single Fe atom on suspended single-layer InSe with one V_Se in the top face, relaxed adsorption geometry, approach from above, periodic sheet of 63 atoms / HSE06+rVV10 on r²SCAN+rVV10 geometries / highest filled level relative to the vacuum (on the atom's side): -5.50 eV / lowest empty level relative to the vacuum (on the atom's side): -4.50 eV